compound; space group; functional; remark; magnetization M [μ_B/atom]
CaNiCo2O6; C2/m; r2SCAN+rVV10; -; 0.00
Mg5Sr; P6/mmm, No. 191; DFT (r2SCAN); -; 0.00
Hg2SiTe4; I-42m, No. 121; r2SCAN+rVV10; -; 0.00
AgNaSe2; C2/m, No. 12; r2SCAN+rVV10; -; 0.00
Li3Ti4PdPt3In3Sn; Cm; r2SCAN+rVV10; -; 0.00
Mg23Ba6Si; Fm-3m, No. 225; DFT (r2SCAN); -; 0.00
LuRb3Ge2O7; P63/mmc, No. 194; r2SCANh; -; 0.00
TiAuAl; F-43m; DFT (r2SCAN); -; 0.00
ordered CdSe1.5S0.5; Pc, No. 7; r2SCAN+rVV10; -; 0.00
EuBaF4; P21/m, No. 11; DFT (r2SCAN); the magnetic order is undecided; 1.17
IrTe2; Pnnm, No. 58; vdW-DF-cx; -; 0.00
Mg7Co4CuH24; R3m; DFT (r2SCAN); -; 0.00
KNaNb2O6; R3; DFT (r2SCAN); -; 0.00
SbAs3; R3, No. 146; r2SCAN+rVV10; -; 0.00
Pt5SiSb; P4/mmm; DFT (r2SCAN); -; 0.00
ZrMo6O20; P-1; DFT (r2SCAN); -; 0.00
NiBa4O5; P4/nmm, No. 129; DFT (r2SCAN); -; 0.00
ZnCa4Si7; P3m1, No. 156; DFT (r2SCAN); -; 0.00
BNH; Cmcm, No. 63; r2SCAN+rVV10; -; 0.00
BeMgTe2; P-4m2, No. 115; r2SCAN+rVV10; -; 0.00
Si3C4; Pna21, No. 33; DFT (r2SCAN); -; 0.00
Be3MgTe4; Pmn21, No. 31; r2SCAN+rVV10; -; 0.00
VTiO4; Cmmm, No. 65; DFT (PBEsol); -; 0.17
cinnabar-type HgSe; -; HSEsol; -; 0.00
Ta2Hf2O9; C2/c, No. 15; DFT (r2SCAN); -; 0.00
W3Bi17O33; P1, No. 1; r2SCAN+U; the magnetic order is undecided; 0.02
Sn2Ir4CaSb10; P1, No. 1; DFT (r2SCAN); -; 0.00
ZrMnKF7; C2/m, No. 12; r2SCAN+U+rVV10; the magnetic order is undecided; 0.00
rutile GeO2; P42/mnm; hybrid DFT (HSE06); -; 0.00
ReLuN2; I-42d, No. 122; DFT (r2SCAN); -; 0.00
K4Sr3Bi(CO3)4SeF3; Pmm2; rev-vdW-DF2; -; 0.00
Si2O3Br2; I213; DFT (r2SCAN); -; 0.00